Computed values

When an O atom (neighbours Ga at 1.87 Å (which has 4 O), Zn at 1.98 Å (4 O), In at 2.14 Å (5 O), Ga at 2.20 Å (5 O); 2.88 Å from the defect) at an O vacancy with one H 2.5 Å away (charge 0; as H on metal; the missing O was bonded to 3 In; the metals nearest to the vacant site are In at 2.1 Å, In at 2.1 Å, In at 2.2 Å, Zn at 2.9 Å and Ga at 3.5 Å) in amorphous InGaZnO$_4$ quenched at 3 K/ps is calculated with LAK on r2SCAN geometries (remark: not checked against measurements; a learned potential made the glass; it may ionize in a larger cell; this form is never the stable one in HSE06), the Fermi contact coupling A$_{iso}$ of ¹⁷O is -40.2 MHz, the smallest-magnitude principal value of the ¹⁷O hyperfine tensor is -34.4 MHz, the ¹⁷O HFC tensor principal value of intermediate magnitude is -34.6 MHz and the largest-magnitude principal value of the ¹⁷O hyperfine tensor is -51.7 MHz.